BiHf<sub>3</sub>Pd<sub>3</sub>Sb<sub>2</sub> (P-62m) / PET-OMat-S (machine-learned potential) (remark: doubtful: the cell and its end members may not have kept one structure) / enthalpy of mixing ΔH<sub>mix</sub> from the P-62m end members HfPdSb and HfPdBi -13.72 meV per atom